Simulation summary

Sr₃IrO₆ in No. 163 by a learned potential, on slabs that it relaxed and DFT didn't => average surface energy of the equilibrium crystal shape from slabs relaxed with a machine-learned potential rather than DFT 0.94 J m⁻², fractional contribution of the dominant facet family to the Wulff surface area, using MLFF-relaxed rather than DFT-relaxed slabs 43 %, flatness of the equilibrium crystal shape from slabs relaxed with a machine-learning potential rather than DFT 1, elongation of the Wulff construction from slabs optimized with a machine learning interatomic potential but not with DFT 1.11, Wulff shape sphericity (MLIP-relaxed slabs, no DFT relaxation) 0.94
Zn₃N₂ in No. 206 by a learned potential, on slabs that it relaxed and DFT didn't => average surface energy of the equilibrium crystal shape from slabs relaxed with a machine-learned potential rather than DFT 1.04 J m⁻², fractional contribution of the dominant facet family to the Wulff surface area, using MLFF-relaxed rather than DFT-relaxed slabs 96 %, flatness of the equilibrium crystal shape from slabs relaxed with a machine-learning potential rather than DFT 1, elongation of the Wulff construction from slabs optimized with a machine learning interatomic potential but not with DFT 1, Wulff shape sphericity (MLIP-relaxed slabs, no DFT relaxation) 0.87
Fe₁₀Si₃Te₃ in No. 11 by a learned potential, on slabs that it relaxed and DFT didn't => average surface energy of the equilibrium crystal shape from slabs relaxed with a machine-learned potential rather than DFT 0.73 J m⁻², fractional contribution of the dominant facet family to the Wulff surface area, using MLFF-relaxed rather than DFT-relaxed slabs 34 %, flatness of the equilibrium crystal shape from slabs relaxed with a machine-learning potential rather than DFT 1.36, elongation of the Wulff construction from slabs optimized with a machine learning interatomic potential but not with DFT 1.78, Wulff shape sphericity (MLIP-relaxed slabs, no DFT relaxation) 0.84
NaLi₁₇Cu₉Sn₉ in No. 156 by a learned potential, on slabs that it relaxed and DFT didn't => average surface energy of the equilibrium crystal shape from slabs relaxed with a machine-learned potential rather than DFT 0.57 J m⁻², fractional contribution of the dominant facet family to the Wulff surface area, using MLFF-relaxed rather than DFT-relaxed slabs 53 %, flatness of the equilibrium crystal shape from slabs relaxed with a machine-learning potential rather than DFT 2.19, elongation of the Wulff construction from slabs optimized with a machine learning interatomic potential but not with DFT 1, Wulff shape sphericity (MLIP-relaxed slabs, no DFT relaxation) 0.79
LiMg₅NiScO₈ in No. 123, face: (0 0 1) by a learned potential, on slabs that it relaxed and DFT didn't => average surface energy of the equilibrium crystal shape from slabs relaxed with a machine-learned potential rather than DFT 1.30 J m⁻², fractional contribution of the dominant facet family to the Wulff surface area, using MLFF-relaxed rather than DFT-relaxed slabs 38 %, flatness of the equilibrium crystal shape from slabs relaxed with a machine-learning potential rather than DFT 1.45, elongation of the Wulff construction from slabs optimized with a machine learning interatomic potential but not with DFT 1, Wulff shape sphericity (MLIP-relaxed slabs, no DFT relaxation) 0.83, A({001})/A_total in the Wulff construction (slabs relaxed by MLIP only, not DFT) 38 %
La2O2Te in I4/mmm by a learned potential, on slabs that it relaxed and DFT didn't => average surface energy of the equilibrium crystal shape from slabs relaxed with a machine-learned potential rather than DFT 0.90 J m⁻², fractional contribution of the dominant facet family to the Wulff surface area, using MLFF-relaxed rather than DFT-relaxed slabs 66 %, flatness of the equilibrium crystal shape from slabs relaxed with a machine-learning potential rather than DFT 1.35, elongation of the Wulff construction from slabs optimized with a machine learning interatomic potential but not with DFT 1, Wulff shape sphericity (MLIP-relaxed slabs, no DFT relaxation) 0.89
Zn₃FeO₄ in No. 31 by a learned potential, on slabs that it relaxed and DFT didn't => average surface energy of the equilibrium crystal shape from slabs relaxed with a machine-learned potential rather than DFT 1.16 J m⁻², fractional contribution of the dominant facet family to the Wulff surface area, using MLFF-relaxed rather than DFT-relaxed slabs 27 %, flatness of the equilibrium crystal shape from slabs relaxed with a machine-learning potential rather than DFT 1.08, elongation of the Wulff construction from slabs optimized with a machine learning interatomic potential but not with DFT 1.19, Wulff shape sphericity (MLIP-relaxed slabs, no DFT relaxation) 0.91
KSnSiP2 in C2/m by a learned potential, on slabs that it relaxed and DFT didn't => average surface energy of the equilibrium crystal shape from slabs relaxed with a machine-learned potential rather than DFT 0.36 J m⁻², fractional contribution of the dominant facet family to the Wulff surface area, using MLFF-relaxed rather than DFT-relaxed slabs 38 %, flatness of the equilibrium crystal shape from slabs relaxed with a machine-learning potential rather than DFT 1.32, elongation of the Wulff construction from slabs optimized with a machine learning interatomic potential but not with DFT 1.79, Wulff shape sphericity (MLIP-relaxed slabs, no DFT relaxation) 0.84